HSE06 predicts that the (100) surface of ScF3 (space group Pm-3m) (ending in half a plane of F over ScF2, from the bulk band edges) has an electron affinity of 3.39 eV.